[r2SCAN+D4] CdOHCl in P63mc: magnetic moment = 0.00 μB/atom
[DFT (r2SCAN)] Ba2PI in R-3m: magnetic moment = 0.00 μB/atom
[DFT (r2SCAN)] TiSiTe in P4/nmm: magnetic moment = 0.00 μB/atom
[r2SCAN+rVV10] TlBiF4 in Immm: magnetic moment = 0.00 μB/atom
[DFT (r2SCAN)] SnRb2FrF7 in P4/mbm: magnetic moment = 0.00 μB/atom
[HSE06+D3] HgICl in I-4m2: magnetic moment = 0.00 μB/atom
[DFT (r2SCAN)] Zn4Ag2NiYb2 in Cm: magnetic moment = 0.00 μB/atom
[r2SCAN+D4] BiAl2Te2 in R-3m: magnetic moment = 0.00 μB/atom
[r2SCAN+rVV10] Au2CuK3As2 in C2/m: magnetic moment = 0.00 μB/atom
[r2SCAN+rVV10] Cs3Ge2Br9 in P3m1: magnetic moment = 0.00 μB/atom
[hybrid DFT (HSE06)] Na2TiO3 in C2/c: magnetic moment = 0.00 μB/atom
[r2SCAN+rVV10] Pb2CaP2 in P63/mmc: magnetic moment = 0.00 μB/atom